First-principles data

compound & system & functional & remark & twice the total spin projection (2S_z) at 0.4 Å \\
\hline
an isolated pair of neutral Lu and Re atoms & lowest electronic state found, spin-unrestricted & scalar-relativistic MP2 & unlike r2SCAN's & 0.00 \\